Simulation summary

Mo1 Pt2 S12 Ti2 W1 (C2) by HSE06 → largest on-site spin moment 1.946 μB
Tl2Mn3Se4 (thallium manganese selenide) (Fmmm) by r²SCAN (remark: not the ground state) → largest on-site spin moment 3.278 μB
KTlInTiCl6 (R3) by r²SCAN → largest on-site spin moment 0.875 μB
VCr2GaO6 (vanadium chromium gallium oxide) (R3) by r²SCAN (remark: not the ground state) → largest on-site spin moment 2.946 μB
Hf2ZrVO8 (Pmm2) by PBEsol (remark: doubtful) → largest on-site spin moment 0.945 μB
Cd3 Mg4 Mn1 S4 Te4 (Cm), +4.5% uniaxial strain along [010] by PBEsol+SOC → largest on-site spin moment 4.276 μB, largest absolute orbital contribution to an atom's magnetic moment 0.021 μB
Ti3Te4 (titanium telluride) (R-3m), on the lattice of Sn3Te4 by HSE06 → largest on-site spin moment 1.376 μB
Au5Ni4 intermetallic (C2/m), spins alternating (010) planes by PBEsol → largest on-site spin moment 0.000 μB, relative energy E_rel (FM-initialized state taken as zero) 3.02 meV per Ni atom